DFT results

| Formula | Case | Functional | Remark | Result |
|---|---|---|---|---|
| AB-type thermal ALD process for CoSi2 on Si-terminated CoSi2(111) (A = Co(iPr-dad)2, B = SiH4) | doses: 10 Pa for 2 s then 100 Pa for 10 s, with 5 s purges, iPr-dad: 1,4-diisopropyl-1,4-diazabutadiene | a mean-field microkinetic model on optB88-vdW//rev-vdW-DF2 (worse than guessing on published processes) | this model missed its lab check; growth from the precursor alone may be false; the model has no sink for the precursor's carbon, so any that stays limits growth; no growth of CoSi2, with solid SiC favoured; that may be false, as this functional puts deposition too far uphill | net Co growth per cycle (100 °C) 0.00 atoms/nm²; net Si growth per cycle (100 °C) 0.00 atoms/nm² |
| CoSi thermal ALD (Co(acac)2 → SiHCl3 → H2) on Co/Si-terminated CoSi(100) | doses: 10 Pa for 2 s then 100 Pa for 10 s then 100 Pa for 10 s, with 5 s purges, acac: acetylacetonate | a mean-field microkinetic model on r²SCAN+rVV10//rev-vdW-DF2 (worse than guessing on published processes) | this model missed its lab check; growth from the precursor alone may be false; the model has no sink for the precursor's carbon, so any that stays limits growth; some by-products' volatility is assumed; the precursor may be bound too weakly, as this method favours another spin; the slab's lower magnetic state isn't used; no growth of CoSi; that may be false, as this functional puts deposition too far uphill | net Co growth per cycle (200 °C) 0.00 atoms/nm²; net Si growth per cycle (200 °C) 0.00 atoms/nm² |